First-principles data

Formula; Symmetry; Theory; Result
InPtCa; Pnma, #62; DFT-r2SCAN; "C11 107 GPa; C12 61.1 GPa; C13 55.8 GPa; C22 107 GPa; C23 82.0 GPa; C33 131 GPa"
TaCuSrS₄; P2₁/m, #11; r²SCAN+rVV10; "C44 7.0 GPa; C55 26.2 GPa; C66 2.3 GPa; C15 -0.7 GPa; C25 -5.3 GPa; C35 15.3 GPa"
Zr4Ni2In5; P2/m; DFT-r2SCAN; "C44 70.5 GPa; C55 49.0 GPa; C66 75.9 GPa; C15 -9.9 GPa; C25 0.4 GPa; C35 5.8 GPa"
Pt₃RuNi₄; C2/m, #12; DFT-r2SCAN; "C44 102 GPa; C55 80.9 GPa; C66 127 GPa; C15 -49.2 GPa; C25 -1.3 GPa; C35 22.2 GPa"
SnGaAgTe₄; I-4, #82; r²SCAN+rVV10; "C11 42.3 GPa; C12 19.0 GPa; C13 27.0 GPa; C33 46.4 GPa; C44 23.2 GPa; C66 18.6 GPa"
RhNb₃C; Cmcm, #63; DFT-r2SCAN; "C11 327 GPa; C12 195 GPa; C13 163 GPa; C22 311 GPa; C23 163 GPa; C33 398 GPa"
MnF₃; C2/c, #15; r²SCAN+U; "C44 33.7 GPa; C55 45.3 GPa; C66 11.6 GPa; C15 15.1 GPa; C25 -18.4 GPa; C35 6.5 GPa"
Ni₂La₂Si; Immm, #71; DFT-r2SCAN; "C11 143 GPa; C12 53.0 GPa; C13 81.6 GPa; C22 116 GPa; C23 44.4 GPa; C33 74.9 GPa"
Sr₃RuC₃N₃; P6₃/m, #176; DFT-r2SCAN; "C11 92.8 GPa; C12 74.8 GPa; C13 24.5 GPa; C33 126 GPa; C44 13.3 GPa"
RhCuF₆; R-3, #148; DFT-r2SCAN; "C11 91.5 GPa; C12 12.8 GPa; C13 47.4 GPa; C33 124 GPa; C44 57.4 GPa; C14 -23.5 GPa"
Na₂PdN₄O₁₂; P2₁/c, #14; DFT-r2SCAN; "C11 36.6 GPa; C12 18.1 GPa; C13 10.7 GPa; C22 41.5 GPa; C23 19.4 GPa; C33 42.0 GPa"
Ta₂Sr₂O₇; Cmc2₁, #36; DFT-r2SCAN; "C11 361 GPa; C12 72.9 GPa; C13 111 GPa; C22 155 GPa; C23 47.8 GPa; C33 247 GPa"